DFT results

Task: estimate the DFT-PBEsol result for HgIn$_{2}$PbCl$_{4}$ (space group C2/m).
Answer: transverse speed of sound in a polycrystal 1.196 km/s and elastic Debye temperature 130.8 K